First-principles data

DFT-r2SCAN gives an O atom (bonded to 1 In, 1 Ga and 1 Zn; 3.60 Å from the defect) at an O vacancy holding one H (charge +1; as H on metal; the missing O was bonded to 1 In, 1 Ga and 1 Zn; nearest metals Zn at 1.9 Å, Ga at 2.0 Å, In at 2.2 Å, Ga at 2.6 Å and Ga at 2.9 Å) in InGaZnO<sub>4</sub> with an amorphous structure (remark: not checked against measurements; a learned potential made the glass; without the cell's charged background, about 0.2 eV higher per unit of positive charge; with the core hole its sign may differ) an initial-state O 1s binding energy relative to the average for oxygen in the defect-free film of -0.40 eV and an initial-state chemical shift of the O 1s XPS binding energy from the same atom's defect-free value of 0.11 eV.